vdW-DF3-opt2 gives the (100) surface of RuIn3 (space group P42/mnm) (10.5 Å film) a work function of 4.27 eV. HSE gives VPt2Pd6 (space group Fmmm) a computed band gap of 0.00 eV. r²SCAN predicts that indium copper hafnium selenide (InCuHfSe₃) (space group P2₁/m) has a hole mass (harmonic mean over directions) of 0.377 m_e. PET-OMat-S (machine-learned potential) gives Ge_In in indium aluminum arsenide (InAl₂As₃) (space group Cc) (1/8 substitution) a substitution energy of 0.81 eV. GGA-PBEsol predicts that Cd substituting for Cu in CuSn2S4 (space group I41/amd) (1 in 4) has a substitution energy of 0.18 eV. DFT-LDA predicts that Ti₂RuZn intermetallic (space group P4/mmm) has a density of states within about 0.4 eV of the Fermi level of 0.606 states/eV per atom. PET-OMat-S (machine-learned potential) predicts that MgY₂Rh₃ intermetallic (space group P-3m1) has a shear modulus (Hill average) of 39.99 GPa, a Young's modulus (Hill average) of 106.6 GPa, an elastic constant C11 of 161.6 GPa, an elastic constant C12 of 82.13 GPa, an elastic constant C13 of 76.63 GPa and an elastic constant C33 of 164.3 GPa. r²SCAN+SOC predicts that the (001) surface of Ta4Nb (space group I4/m) (11.5 Å film) has a computed band gap of 0.00 eV. GGA-PBEsol gives the (001) surface of Sc2NO (space group C2/c) (6.7 Å film) a work function of 1.79 eV. HSEsol predicts that the (100) surface of VGeSb (space group P4/nmm) (d_slab = 7.2 Å) (remark: doubtful: it includes the strain energy of another functional's geometry) has a surface energy of 1.29 J/m². GGA-PBEsol gives V4Rh4Co (space group I4/mmm) a volume of 12.9 Å³ per atom. r²SCAN predicts that V_Ru× in lithium magnesium ruthenium oxide (Li₂MgRuO₄) (space group P2/m) (32-site supercell, all Δμ = 0 relative to the elemental phases) has a formation energy of 3.56 eV.